Simulation summary

a-InGaZnO₄ obtained at a quenching rate of 270 K ps⁻¹, In atom (bonded to 6 O at 2.08 to 2.37 Å), pristine, quenched model 6 by LAK on r²SCAN geometries (remark: such values missed their lab check, which had only other elements; a learned potential made the glass) -> QCC C_Q for In-115 206 MHz